DFT results

1. tetragonal GaNbZr [P4/nmm], neutral niobium-on-zirconium antisite defect (Nb<sub>Zr</sub>), simulation box of 24 atoms: r2SCAN mean outward shift of the defect site's first shell of neighbours -0.039 Å, largest shift of a host atom 0.044 Å